ZnV2O6 [Amm2], (110) surface, 5.6 Å film
functional: r2SCAN
CBM depth below vacuum: 5.64 eV

Ba2Hf3O8 [C2/m], (110) surface, 5.7 Å film
functional: TM
remark: doubtful: the result may have an error that comes from the set-up or the analysis
CBM depth below vacuum: 2.35 eV

In3AgGa4S8 [P4/m]
functional: r2SCAN
V/N: 22.6 Å3/atom

MgY₃Ag₄ [P4/mmm], Cu-on-Ag substitution (CuAg), 1 out of 16
functional: r2SCAN
energy of substitution: 0.29 eV

HfPdNiAl [P3̄m1]
functional: PBEsol
elastic stiffness coefficient c33: 262.0 GPa
elastic stiffness coefficient c44: 59.30 GPa
VRH Poisson's ratio: 0.334
longitudinal wave speed cL in a polycrystal: 5.010 km/s
aggregate shear-wave velocity VS: 2.503 km/s
Debye temperature derived from elastic moduli: 336.6 K

Ba₂AgSbO₆ [I4/m]
functional: LAK
V/N: 15.1 Å3/atom

Ti2CoAl [I4/mmm], neutral Al-on-Co antisite, 32-atom cell
functional: r2SCAN
remark: doubtful
largest atomic spin magnetic moment: 1.236 μ_B

Ti₂Ni₂Cu₂InAl [P4̄m2], neutral Cu-on-Ti antisite defect (CuTi) (14-fold site), supercell size: 32 atoms
functional: r2SCAN
D(E) averaged from about 0.4 eV below to about 0.4 eV above EF: 0.487 states/eV per atom

VWGe₄ [P4/mmm], (110) facet, slab thickness = 6.9 Å
functional: r2SCAN
average distance from each atom to its closest neighbor: 2.605 Å
film thickness measured between the outermost atomic centers: 4.905 Å
shortest nearest-neighbor distance: 2.543 Å

Y₃Pd₂Ga [P4/mmm], La-on-Y substitution (LaY) (8-fold site), 1 out of 12
functional: HSE06
remark: doubtful: it includes the strain energy of another functional's geometry
energy of substitution: 0.36 eV

SrRuFeGe₂ [I4̄m2]
functional: r2SCAN
D(E) averaged from about 0.2 eV below to about 0.2 eV above EF: 0.396 states/eV per atom
spin polarisation of the electronic states near the Fermi level: -13.83 %
largest atomic spin magnetic moment: 2.659 μ_B

La₃IrPt₂ [C2/m], Ag-on-Pt substitution (AgPt) (site 2 of 2), 1 out of 12
functional: rev-vdW-DF2
D(E) averaged from about 0.4 eV below to about 0.4 eV above EF: 0.603 states/eV per atom

Mg3BN3 [P63/mmc], Ge substituting for B, 25% Ge
functional: r2SCAN
unit-cell parameter a: 3.537 Å
lattice constant c: 16.40 Å
doped-site bond distance d_avg, averaged over the 2 nearest neighbours: 1.778 Å
volume change per atom: 2.585 %

Fe₆AlSi₅ [Immm], (001) facet, slab thickness = 5.8 Å
functional: MS-PBEl
magnetic moment: 0.46 Bohr magnetons per atom

La₄Pt₃Cu [Pmm2], neutral vacant Pt site (VPt) (site 1 of 3), 32-atom supercell, referenced to the pure elements
functional: PET-MAD-S 1.6 (machine-learned potential)
energy of formation: 2.49 eV

ZrV₂B₂ [I4/mmm], (100) facet, slab thickness = 6.8 Å
functional: HSE06
D(E) averaged from about 0.2 eV below to about 0.2 eV above EF: 0.539 states/eV per atom